{"compound": "rhombohedral ScZr₄Se₈", "space_group": "R3̄m, #166", "system": "neutral scandium self-interstitial, 26-atom cell", "method": "HSE06", "electronic density of states near the Fermi level (within about 0.4 eV) [states/eV per atom]": 0.383}